Calculated properties

Calculations on the (110) surface of BaCaSi4 [I-4m2] with r²SCAN yield a surface energy of 0.59 J m⁻².
With r2SCAN+rVV10, we obtain for the (31-1) surface of Zn2Sn2Sb3As [C2] a surface energy of 0.63 J m⁻².